crystal & space group & case & theory & remark & result \\
\hline
α-cristobalite SiO2 (101) with silanol number αOH = 4.9 nm⁻² (single silanols) & - & C atom (in a molecule with no bond to the surface; bonded to 2 H and 2 C; one of 2 alike) of intact adsorbed trimethyl(pyrrolidino)silane, θ = 0.61 nm⁻² & HSE06 ΔSCF on r²SCAN+rVV10 geometries & not checked against measurements & core-level C 1s binding-energy shift (relative to C bonded to 2 H and 2 C in gaseous SiMe3(NC4H8)) -0.04 eV \\
gas-phase dissociation Si(nPr)(OMe)2⁻ → Si(OMe)2 + nPr⁻ & - & - & ωB97M-V//ωB97X-D3(BJ) & not checked against measurements & dissociation energy at 0 K 2.78 eV \\
reaction Ru(C6H6)* → Ru(cyclo[CCHCHCHCHCH])* + H* on Ru(10-11) & - & - & r²SCAN+rVV10//rev-vdW-DF2 & this method puts whole depositions too far uphill & ΔrE for separately adsorbed species -0.38 eV \\
wurtzite-type Al0.75Sc0.25N with gadolinium substituted on 16.7% of the cation sites & - & zero stress, one Al28Sc12Gd8N48 special quasirandom structure (SQS), single-domain & HSE & not checked against measurements & piezoelectric coefficient e33 2.35 C/m²; piezoelectric coefficient e31 -0.70 C/m²; piezoelectric coefficient e15 -0.31 C/m²; piezoelectric stress constant e31,f of a clamped thin film -2.16 C/m² \\
polar orthorhombic (Pca21) Hf0.5Zr0.5O2 with Ga on 6.25% of the cation sites and compensating vacancies on 1.56% of the O sites & - & (111) film at 0% biaxial strain, one quasi-random Hf15Zr15Ga2O63 cell, uniform polarization reversal with oxygen crossing the cation planes, through Pbcm & GGA-PBEsol & the same calculation in r2SCAN+rVV10 missed its lab check; real films switch at far lower fields & intrinsic coercive field from the maximum slope of the switching path, forward 16.3 MV/cm; ideal coercive field from the steepest point of the switching energy profile, backward 15.9 MV/cm \\
non-crystalline In–Ga–Zn oxide with [In]:[Ga]:[Zn] = 1:1:2 & - & Ga atom (bonded to 4 O; 2.72 Å from the defect) at interstitial H (charge +1; as a hydroxyl; nearest metals Ga at 2.3 Å, Zn at 2.4 Å, Ga at 2.7 Å, Zn at 2.9 Å and Ga at 3.6 Å) & r²SCAN & such values missed their lab check; a learned potential made the glass & ⁷¹Ga quadrupole coupling constant (C_Q) -16.4 MHz; EFG asymmetry parameter η 0.52 \\
clean TiN(100) surface & - & inhibitor layer of imidazole (bound by imidazole → C3H3N2* + ½ H2), A = 1.78 nm² per cell & RPBE//r²SCAN+rVV10 & r2SCAN+rVV10 missed its lab check on layers' densities and losses & reaction energy per newly adsorbed molecule as the surface density rises from 0 to 0.6 molecules/nm² -0.12 eV; reaction energy per newly adsorbed molecule as the surface density rises from 0.6 to 1.1 molecules/nm² 0.15 eV; reaction energy per newly adsorbed molecule as the surface density rises from 1.1 to 1.7 molecules/nm² -0.01 eV; reaction energy per newly adsorbed molecule as the surface density rises from 1.7 to 2.2 molecules/nm² 0.09 eV; reaction energy per newly adsorbed molecule as the surface density rises from 2.2 to 3.4 molecules/nm² 0.42 eV; reaction energy per newly adsorbed molecule as the surface density rises from 3.4 to 3.9 molecules/nm² 0.45 eV \\
amorphous WO3 with 4.1 OH per nm² (a model of tungsten's native oxide) & - & reaction O-H* + Ru(EtCp)2 → O-Ru(EtCp)* + EtCpH (Ru(EtCp)2 = bis(ethylcyclopentadienyl)ruthenium) at a full inhibitor layer of butylphosphonic acid (bound by BuPO3H2 + OH* → PC4H10O3* + H2O; 1.4 per nm²), 1.46 nm² cell & HSE06-D3(BJ)//r²SCAN+rVV10 & not checked against measurements; one patch of a glass that a learned potential made & energy change of reaction from isolated reactants to adsorbed products 0.35 eV \\
iridium & Fm-3m & freestanding 1.09-nm-thick (110)-oriented thin film, slab of 8 atomic layers, ordered Cl adlayer (9.5 atoms/nm²) on the top surface, 300 K, transport along [001] & RPBE on rescaled r²SCAN geometries & not checked against measurements; functionals differ widely on its moments; the adsorbed atoms are so close that they probably repel and overlap & ballistic Landauer conductance per unit width at μ − EF = -0.2 eV 12.7 G₀/nm; ballistic Landauer conductance per unit width at μ − EF = -0.1 eV 12.9 G₀/nm; ballistic Landauer conductance per unit width at μ − EF = +0.1 eV 15.0 G₀/nm; ballistic Landauer conductance per unit width at μ − EF = +0.2 eV 15.2 G₀/nm \\
initially bare bixbyite In2O3(111) surface at an adsorbed HF coverage of 10.1 nm⁻² & - & reaction HF(g) → HF(surface, split or whole), surface area of 1.78 nm² per cell & rev-vdW-DF2//r²SCAN+rVV10 & not checked against measurements; a rebuilt layer, which a real surface needn't reach & average reaction energy from zero to this coverage -1.13 eV; incremental reaction energy, averaged from 6.8 per nm² up to this coverage -0.85 eV \\
ZB gallium arsenide & - & Ru at the Ga position (RuGa), μ_tot(q = 0) = 1 μB, μ_tot(q = -1) = 2 μB & HISS & the spin is unsure; such values missed their lab check & lattice relaxation energy in charge state 0, starting from the relaxed structure of charge state -1 0.20 eV; S (q = 0, from the q = -1 geometry) 13; effective phonon frequency ħΩ for charge state 0 in the 0/-1 configuration coordinate diagram 14 meV; lattice relaxation energy in charge state -1, starting from the relaxed structure of charge state 0 0.19 eV; S (q = -1, from the q = 0 geometry) 13; effective phonon frequency ħΩ for charge state -1 in the 0/-1 configuration coordinate diagram 14 meV \\
pair of neutral K and Sc atoms in vacuum & - & head-on approach along the lowest potential curve found, at the stated c.m. energy & scalar-relativistic r²SCAN & not checked against measurements & r_min at 1000 eV 0.4766 Å; r_min at 3000 eV 0.3118 Å \\
pair of neutral C and Cu atoms in vacuum & - & ΔE = E_pair − ΣE_atom, lowest electronic state identified & scalar-relativistic MP2 & not checked against measurements & interaction energy ΔE_int at 0.9 Å 34.12 eV; interaction energy ΔE_int at 1 Å 19.76 eV; interaction energy ΔE_int at 1.1 Å 10.78 eV; interaction energy ΔE_int at 1.2 Å 5.091 eV; interaction energy ΔE_int at 1.3 Å 1.638 eV; interaction energy ΔE_int at 1.4 Å -0.409 eV \\
the gas-phase reaction Ru(C2H5)Cp(CO) + Si(OH)(CH3)(OSiH3)2 → RuH(OSi(CH3)(OSiH3)2)(C2H5)Cp(CO) & - & second reactant: a molecular model of a silanol beside a methyl; surface modeled: a low-k organosilicate & transition-state theory with Eckart tunneling on ωB97M-V//ωB97X-D3(BJ) & not checked against measurements & log10 per-collision reaction probability (HPL, 100 °C) -18.3; log10 per-collision reaction probability (HPL, 200 °C) -16.1; log10 per-collision reaction probability (HPL, 300 °C) -14.6; log10 per-collision reaction probability (HPL, 400 °C) -13.6 \\
amorphous InGaZnO4 & - & O atom (bonded to 1 In, 1 Ga and 1 Zn; 2.78 Å from the defect) at interstitial H (charge -1; as a hydroxyl; nearest metals Ga at 2.2 Å, Ga at 2.5 Å, Ga at 2.7 Å, Zn at 2.8 Å and In at 3.0 Å) & HSE06 on r²SCAN geometries & such values missed their lab check; a learned potential made the glass; metals trap two of the electrons, and in HSE06 such forms are almost never as stable as charge +1; includes a lasting rearrangement of the glass; the sign means little, as η is near 1 & C_Q (e²qQ/h) of ¹⁷O -4.15 MHz \\
N dangling bond (backed by three Ga) near the interface of SiO2 on the polar faces of Al0.25Ga0.75N & - & 0.9 Å into the Al0.25Ga0.75N from interface 2, the N face, (000-1), of Al0.25Ga0.75N against SiO2, total charge 0, reaction: N• + H2 → N-H + H & RPBE & one path at one site in one model; not checked against measurements & total-energy change from initial to final state -0.16 eV \\
amorphous Y2Si2O7 & - & reaction Si-O + H2O → Si-OH + H-O of one molecule with one Si-O bond, at the bond with the lowest transition state found & rev-vdW-DF2 on r²SCAN+rVV10 geometries & barely checked against measurements; a learned potential made the glass; probably about 0.2 eV too low, to judge by coupled cluster on molecules; the search is unsure in glasses with a metal; the molecule may have easier ways to react; the attacked bond doesn't fully break; a higher saddle may lie on the way; includes the molecule's move from another atom, where it may react more easily & E_act with respect to the molecule's most favorable state next to the bond 0.97 eV \\
the gas-phase reaction BMe2(OSiH3) → BMe(OSiH3) + Me & - & - & r²SCAN-D4//PBE0-D3(BJ) & not checked against measurements & bond strength as the dissociation enthalpy at T = 298 K 397.2 kJ/mol \\
free-standing (101) slab of tetragonal (P42/nmc) ZrO2 with 6 cation layers & - & indexed on a 3.6 × 3.6 × 5.2 Å cell, bare, doped with 1 Ge for Zr per 45 Å² cell, dopants in the outermost cation layer & PBEsol on r²SCAN+rVV10 geometries & not checked against measurements & solution energy (rutile GeO2 consumed, monoclinic ZrO2 formed) 0.180 eV per Ge; E_vac offset change vs. undoped film (dopant-side face − far face) 0.00 eV \\
gas-phase electron-impact dissociative ionization SiH(OH) + e⁻ → OH⁺ + SiH + 2e⁻ & - & - & r²SCAN-D4//ωB97X-D3(BJ) & not checked against measurements & thermochemical threshold Eth(0 K) 17.97 eV \\
bare TiN(100) surface relative to an amorphous Si3N4 surface with NH2 and NH densities of 4.3 and 4.3 nm⁻² & - & initial uptake of RuO4 after the inhibitor 1,3-dimethylimidazol-2-ylidene (100 Pa; a layer with a one-molecule gap in each cell wherever it stays), precursor pressure of 10 Pa & transition-state theory on optB88-vdW//r²SCAN+rVV10 (no better than guessing on published processes) & r2SCAN+rVV10 missed its lab check on sticking probabilities; first steps on ideal surfaces, not a film's selectivity; one patch of a glass that a learned potential made; the limits are for a further step that takes 1 s or no time; the slab has a lower form; this approach missed its lab check on selectivity; uptake on TiN(100) may be too high & log₁₀ of uptake rate on TiN(100) over Si3N4 (lower limit, 350 °C) 6.7; log10 of the TiN(100)/Si3N4 uptake rate ratio, upper limit, at 350 °C 8.4 \\
gaseous ZrCp⁺ & - & triplet, cation of: (cyclopentadienyl)zirconium & PBE0-D3(BJ)//ωB97X-D3(BJ) & the singlet is spin-contaminated, so the true gap is probably about twice this & S–T gap E_singlet − E_triplet (without ZPVE) 0.16 eV \\
aqueous [GaF5]²⁻ & - & trigonal bipyramidal, singlet & ωB97M-V/SMD//B3LYP-D4 with no outer waters & - & min. Ga-F Wiberg bond order (WBO) 0.47; highest gallium–fluorine Wiberg bond order 0.51 \\
fluorinated (-111)-oriented slab of monoclinic HfO2 with 18.3 × 10¹⁴ fluorine atoms per cm² & - & reaction Hf* + 4 F* + 2 H(Me2amd)(g) → Hf vacancy + HfF2(Me2amd)2(g) + 2 HF(g) (Me2amd = N,N'-dimethylacetamidinate) at a top Hf atom (originally bonded to already come out onto the surface, 6.3 Å from its site, and has 6 F), reconstructed surface, 1.31 nm² cell & r²SCAN+rVV10 & this method missed its lab check on which materials etch; the surface has many rebuilt forms, and lower ones may exist; the surface is metastable, as it has a lower form & overall reaction energy, normalised to the number of atoms removed 3.50 eV \\
amorphous Ga-Zn-O with Ga:Zn = 1:5 & - & O atom (neighbours Ga at 1.84 Å (which has 3 O), Zn at 1.98 Å (4 O), Zn at 2.01 Å (4 O), Zn at 2.26 Å (5 O); 2.86 Å from the defect) at an O vacancy (charge 0; the missing O was bonded to 2 Ga and 1 Zn; nearest metals Ga at 1.4 Å, Ga at 1.6 Å, Zn at 1.7 Å, Zn at 3.3 Å and Zn at 3.4 Å) & r²SCAN ΔSCF & not checked against measurements; a learned potential made the glass & O 1s XPS binding energy shift vs. the mean over O atoms in the defect-free film -0.22 eV \\
aluminum on hafnium's site in a stack of monoclinic HfO2(001) sandwiched between TaC(001) electrodes & - & distance to the outermost electrode plane 2.2 Å, interface 1, neighbours: 1 C, 5 O, sheet density 7.5×10¹³ cm⁻² & LAK & one site in one model; only its sign was checked against measurements & shift in electron barrier height (positive if the EWF increases) 0.15 eV \\
gaseous GeOCl & - & name: chlorooxogermanium & ωB97M-V without VV10//ωB97X-D3(BJ) & not checked against measurements & mean static electronic polarizability ⟨α⟩ 7.72 Å^3 \\
aqueous reaction in which water splits the P-O bond of PO(OH)2-OSi(OH)3 (a molecular model of phosphosilicate glass) & - & alternative direct route with no adduct rather than the lowest route found, in neat water with 3 additional explicit waters & ωB97M-V/SMD//B3LYP-D4 & this method missed its lab check & largest free energy barrier at 25 °C measured from the reactants or any preceding minimum 149.3 kJ/mol \\
gaseous W(CO)4(NH3)⁺ & - & doublet, cation of: amminetetracarbonyltungsten & ωB97X-D3(BJ) & - & largest C–W–N bond angle 158 ° \\
one Ti atom on free-standing monolayer 1H-MoS2 with one S vacancy in the top face, under 6% biaxial tensile strain & - & adsorbed from above, 80-atom sheet supercell & r²SCAN+rVV10 & - & HOMO energy relative to the vacuum level on the atom's side -5.55 eV; LUMO energy relative to the vacuum level on the atom's side -5.22 eV \\
dissociation of adsorbed NH3 into adsorbed NH2 and an adsorbed H atom on Ni-terminated δ-Ni2Si(100) (axes b < a < c) & - & - & r²SCAN+rVV10//rev-vdW-DF2 & not checked against measurements & ΔrE for separately adsorbed species 0.10 eV \\
cleavage of hydrogen from surface-bound CNH2, with CNH and H both staying adsorbed, on TaSi2(10-12) terminated by silicon & - & - & harmonic transition-state theory on rev-vdW-DF2 & this method missed its lab check on barriers; the surface itself rearranges & log10 of the forward rate constant in s⁻¹ at 200 °C 4.8; log10 of the forward rate constant in s⁻¹ at 300 °C 6.3; log10 of the forward rate constant in s⁻¹ at 400 °C 7.4; log10 of the reverse rate constant in s⁻¹ at 300 °C, per site at unit coverages 3.5 \\